First-principles data

rVV10 predicts that a sheet of MgZnBi in C2/m (2 layers) has a cleavage energy Ecl of 0.54 J m-2. BEEF-vdW predicts that an ultrathin sheet of P1 S2 Zr2 in R-3m, rhombohedral (2 layers thick) has a cleavage energy Ecl of 0.24 J m-2. SevenNet-l3i5+D3(BJ) (machine-learned potential) predicts that an ultrathin sheet of Hf1 Se8 Zr3 in R-3m, rhombohedral (1 ML) has a cleavage energy Ecl of 0.40 J m-2. rVV10 predicts that an ultrathin sheet of Nb1 Se1 Te1 in R3m, rhombohedral (2 layers thick) has a cleavage energy Ecl of 0.52 J m-2. HSE06+D3 predicts that an ultrathin sheet of S4 Te1 Zr1 in P2/m, monoclinic (2 layers thick) has a cleavage energy Ecl of 0.24 J m-2. SevenNet-l3i5+D3(BJ) (machine-learned potential) gives an ultrathin sheet of Ga1 In1 Se2 in Imm2, orthorhombic (1 ML) a cleavage energy Ecl of 0.29 J m-2. r²SCAN+rVV10 predicts that an ultrathin sheet of tin(II) iodide (SnI2) in C2/m, monoclinic (2 layers thick) has a cleavage energy Ecl of 0.18 J m-2. PET-OMAD-S+D3(BJ) (machine-learned potential) gives an ultrathin sheet of Br1 I1 S2 Zr1 in P-1, triclinic (2 layers thick) a cleavage energy Ecl of 0.43 J m-2. r²SCAN+D3(BJ) predicts that an ultrathin sheet of Hf1 Pt1 Se8 Sn2 in Cm, monoclinic (2 layers thick) has a cleavage energy Ecl of 0.34 J m-2. r²SCAN+D3(BJ) predicts that an ultrathin sheet of Sc1 Se4 Te1 in C2/m, monoclinic (1 ML) has a cleavage energy Ecl of 0.36 J m-2. rVV10 predicts that an ultrathin sheet of Ca1 P1 S3 in R-3, rhombohedral (1 ML) has a cleavage energy Ecl of 0.28 J m-2. r²SCAN+rVV10 predicts that a sheet of NbF4 in I4/mmm (1 layer) has a cleavage energy Ecl of 0.46 J m-2. rVV10 gives an ultrathin sheet of Cl4 Li1 Tl1 in C2/m, monoclinic (1 ML) a cleavage energy Ecl of 0.23 J m-2. rVV10 gives an ultrathin sheet of Hf1 Nb1 S6 Zr1 in P312, trigonal (1 ML) a cleavage energy Ecl of 0.42 J m-2. r²SCAN+D3(BJ) predicts that an ultrathin sheet of Br1 H1 I1 Y1 in P63mc, hexagonal (1 ML) has a cleavage energy Ecl of 0.24 J m-2. rVV10 gives an ultrathin sheet of C1 S2 V2 in P-3m1, trigonal (3 layers thick) a cleavage energy Ecl of 0.48 J m-2.